| Crystal | Space group | Case | Functional | Specific surface energy [J/m2] |
|---|---|---|---|---|
| Sc₃CuGa₂ intermetallic | P-3m1 | (01-14) face | DFT (r2SCAN) | 1.35 |